Computed values

## monoclinic ZrO2 (P21/c), Ta on Zr's site next to interstitial O, charge 0, spin 1/2, about C1 symmetry
r²SCAN on HSE06 geometries results
remark: this charge is never the stable one
summed spin population Σρ(O): 1.04 electrons
summed spin population Σρ(Ta): 0.00 electrons
summed spin population Σρ(Zr): -0.04 electrons